DFT results

orthorhombic Sc₅Bi intermetallic in Cmmm was studied in PET-MAD-S 1.6 (machine-learned potential), where its bulk modulus K equals 60 GPa. tetragonal beryllium mercury zinc telluride Be₂HgZn₂Te₅ in I-4m2 was studied in PBEsol, where its bulk modulus K equals 52 GPa. Within PBEsol, LiO2Cl in Cmcm is found to have a bulk modulus K of 27 GPa. Within PBEsol, orthorhombic vanadium molybdenum boride VMo₃B₄ in Cmc2₁ (ordered Cmc21 structure with 50% unlike-atom pairs) is found to have a bulk modulus K of 318 GPa.